Formula & Symmetry & Method & Bulk modulus K [GPa] \\
\hline
Hg₆MgS₂Se₅ & R3m & PBEsol & 53 \\
ordered Sc₀.₅Al₀.₅N & C2/m & PET-OMAD-S (machine-learned potential) & 180 \\
Ba2CuAu & P63/mmc & PET-OMAD-S (machine-learned potential) & 23 \\
YZr2Rh3 & P4/mmm & HSE06 & 139 \\
SSe₂Sr₃ & Immm & PBEsol & 48 \\
Pb7S2SeTe4 & R3m & PBEsol & 50 \\
LiCu3O2 & P2 & PBEsol & 90 \\
HfPtZn2 & Fm-3m & PBEsol & 169 \\